First-principles data

bare monoclinic HfO2(001) substrate, ordered monolayer of the phosphonic acid C6H7O3P (R-PO(OH)2 → RPO3H* + H*, R = phenyl, H* on a surface anion), 3.79 × 10¹⁴ molecules/cm², 2 per cell by BEEF-vdW on rev-vdW-DF2 geometries (remark: this kind of calculation missed its lab check; such changes were mostly too negative; includes a rearrangement of the surface) → change in work function on coating (the step in the vacuum level, with no band bending) -1.71 eV
antipolar orthorhombic (Pbca) HfO2 with Ce on 6.25% of the cation sites, clamped to the polar phase's (111) plane at +1% biaxial strain, in its own lowest orientation, one quasi-random Hf30Ce2O64 cell by r2SCAN+rVV10 → volume per cation site 33.84 Å³, mean in-plane stress (positive if tensile) 4.6 GPa
bare W(110), Cl atom (bonded to 3 W of the surface) of the adsorbed product of the step SiH2Cl2 → SiH2Cl* + Cl*, coverage 0.88 per nm² by r2SCAN ΔSCF on r2SCAN+rVV10 geometries (remark: its lab check passed, but had no case like this; the product may have lower forms) → core-level Cl 2p3/2 binding energy (from the Fermi level, calibrated to one measured line) 199.63 eV
diamond cubic Si, nearest-neighbor N_i–C_Si pair, charge 0, C1 symmetry, local vibrational mode: the highest of 5 by r2SCAN → harmonic wavenumber 862 cm-1, harmonic wavenumber (64-site cell, one k-point) 860 cm-1, harmonic wavenumber (¹⁵N in place of ¹⁴N at the defect's N) 841 cm-1, harmonic wavenumber (³⁰Si in place of ²⁸Si at a Si 1.73 Å from the defect's N) 856 cm-1
asymmetric 104° (2 -3 5)/(-1 0 -1) GB in MnP-type NiSi with interstitial O, position 3 in the MLIP stability order of 156 sites (most stable = 1), coverage of 0.79 solute atoms per nm² by RPBE (remark: not checked against measurements; the solute changed the boundary's structure; may depend on the cell's size) → segregation energy from its most stable site in bulk NiSi (negative if bound) -1.90 eV
solid-phase Ga(C2H7N)H3 (with C2H7N given by the SMILES CNC), molecular crystal, sp. gr. C2/c, Z(primitive) = 4 by rev-vdW-DF2 → mean Ga-N bond length 2.100 Å, shortest intermolecular H-H contact 1.91 Å, shortest intermolecular N-H contact 2.85 Å, shortest intermolecular C-H contact 3.09 Å, shortest intermolecular Ga-Ga contact 3.61 Å
amorphous InGaZnO4 (cooled at 270 K/ps), H atom (neighbours Ga at 1.57 Å (which has 3 O), Ga at 2.03 Å (4 O); nearest O at 2.39 and 2.60 Å) at interstitial H (charge -1; as H on metal; nearest metals Ga at 1.6 Å, Ga at 2.0 Å, In at 2.6 Å, Zn at 3.5 Å and Zn at 3.5 Å) by r2SCAN (remark: such values missed their lab check, which had only other elements; a learned potential made the glass; usually not the lowest form at this charge) → quadrupole coupling C_Q of ²H 0.076 MHz, field-gradient asymmetry η 0.25
low quartz (SiO2), nearest-neighbor Mg_Si–F_O pair, charge -1, C1 symmetry, atom: the defect's F, with 1 Si and 1 Mg as neighbours by RPBE at r2SCAN's lattice → single-atom (Einstein) wavenumber (stiffest axis, with all other atoms held) 646 cm-1
diamond-cubic Ge (space group Fd-3m), Ti migration by the interstitial mechanism, path: the lowest for long-range travel, charge +1 by HSE06 (remark: the same calculation in r2SCAN missed its lab check) → migration volume (positive if pressure raises the barrier) 11.0 Å³, slope of the migration barrier with tensile biaxial strain in the (001) plane (minimum over orientations) -65 meV/%, slope of the migration barrier with tensile biaxial strain in the (001) plane (maximum over orientations) -64 meV/%, slope of the migration barrier with tensile strain under uniaxial stress along [110] (minimum over orientations) -60 meV/%, slope of the migration barrier with tensile strain under uniaxial stress along [110] (maximum over orientations) -2 meV/%
the 180° domain wall on (100) in polar orthorhombic (Pca21) ZrO2, with the tetragonal pattern kept and the polar layers in register, at -3% biaxial strain across the polar axis by r2SCAN+rVV10 → mean bond length of Zr (inside a domain) 2.135 Å, mean bond length of Zr (at the wall) 2.131 Å, mean bond length of Zr (at the moving wall's transition state) 2.136 Å
native oxide of tungsten, modeled as amorphous WO3 with 4.1 OH per nm², reaction O-H* + MoCl5 → O-MoCl4* + HCl at a full inhibitor layer of (dimethylamino)trimethylsilane (bound by SiMe3(NMe2) + H* → SiC3H9* + C2H7N; 2.7 per nm²), surface cell area 1.46 nm², p = 10 Pa by transition-state theory on HSE06-D3(BJ)//r2SCAN+rVV10 (remark: not checked against measurements; from a constrained structure, not a true saddle; its electronic state is in doubt; may be too low, as electrons probably enter the slab's coarsely sampled conduction band; one patch of a glass that a learned potential made; the true top may be higher; with estimated vibrations) → log10 of the rate constant of the reaction from the adsorbed state in s⁻¹ (400 °C) -7.0
SiON wet-etch step in which OH⁻ cleaves the Si-N bond of the model cluster Si(OSiH3)3-NHSiH3 in water, associative pathway, 3 additional explicit waters, etchant concentration 1 mol/L by ωB97M-V/C-PCM//B3LYP-D4 (remark: this method missed its lab check; in ωB97M-V/SMD it lies below a neighboring minimum, so is no barrier from that side) → Gibbs energy of the third transition state relative to the separated reactants (Si-N breaks and H transfer, 25 °C) 17.4 kJ/mol